Simulation summary

r²SCAN predicts that TaNbO5 (P21/c) has a dNN(Ta–O) of 1.83 Å and a dNN(Nb–O) of 1.88 Å.
r²SCAN gives Ti5ON4 (Immm) a dNN(Ti–N) of 2.06 Å and a dNN(Ti–O) of 2.12 Å.
r²SCAN predicts that InTi4C2As (P-6m2) has a dNN(Ti–C) of 2.13 Å, a dNN(Ti–As) of 2.62 Å and a dNN(Ti–In) of 3.03 Å.
r²SCAN gives Fr2AgBiF6 (Fm-3m) a dNN(Bi–F) of 2.26 Å, a dNN(Ag–F) of 2.45 Å and a dNN(Fr–F) of 3.33 Å.
r²SCAN+rVV10 predicts that UCe2Tl2S6 (C2/m) has a dNN(U–S) of 2.71 Å, a dNN(Ce–S) of 2.83 Å and a dNN(Tl–S) of 3.21 Å.
r²SCAN gives NiY5 (C2/m) a dNN(Y–Ni) of 2.80 Å and a smallest yttrium–yttrium separation d_min of 3.34 Å.
r²SCAN+rVV10 predicts that PoI2Br6 (C2/c) has a dNN(Po–Br) of 2.61 Å and a dNN(I–Br) of 2.70 Å.
r²SCAN gives Cu5Ni6As (Immm) a dNN(Ni–As) of 2.37 Å and a dNN(Ni–Cu) of 2.38 Å.
r²SCAN predicts that GaPdEr (Pnma) has a dNN(Pd–Ga) of 2.58 Å and a dNN(Er–Pd) of 2.88 Å.
r²SCAN+rVV10 gives C8H12O2S (P21) a dNN(C–H) of 1.08 Å, a smallest carbon–carbon separation d_min of 1.34 Å and a dNN(O–S) of 1.45 Å.
r²SCAN gives Sn3AlBa (I4mm) a dNN(Al–Sn) of 2.76 Å and a dNN(Ba–Al) of 3.69 Å.
r²SCAN+U+rVV10 predicts that Ga2Mn3Br8 (C2/m) has a dNN(Mn–Br) of 2.65 Å and a dNN(Ga–Br) of 2.97 Å.
r²SCAN+U+rVV10 gives In2MnMgBr6 (P-1) a dNN(Mg–Br) of 2.63 Å, a dNN(Mn–Br) of 2.65 Å and a dNN(In–Br) of 3.33 Å.
r²SCAN+rVV10 predicts that C12H16N2 (P21/c) has a dNN(C–H) of 1.08 Å, a dNN(C–N) of 1.15 Å and a smallest carbon–carbon separation d_min of 1.46 Å.
r²SCAN predicts that Pt3MgBa2Ge4 (P-4m2) has a dNN(Pt–Ge) of 2.56 Å, a dNN(Mg–Ge) of 2.68 Å and a dNN(Ba–Ge) of 3.42 Å.
r²SCAN gives VHf2Ge2 (P4/mbm) a smallest germanium–germanium separation d_min of 2.55 Å, a dNN(V–Ge) of 2.63 Å and a dNN(Hf–Ge) of 2.66 Å.